At the DFT-LDA level, platinum(IV) selenide (space group No. 164) (keeping the PtS$_{2}$ lattice) shows a density of states within about 0.2 eV of the Fermi level of 0.234 states/eV per atom.

According to r2SCAN meta-GGA, PtCu$_{6}$ (space group No. 166) (at a pressure of 5 GPa) has a density of states within about 0.2 eV of the Fermi level of 0.307 states/eV per atom.

According to DFT-LDA, YTe3 (space group Cmcm) has a density of states within about 0.2 eV of the Fermi level of 0.241 states/eV per atom.

At the PBE+SOC level, TaNbMo$_{3}$ (space group No. 160) shows a density of states within about 0.2 eV of the Fermi level of 0.543 states/eV per atom.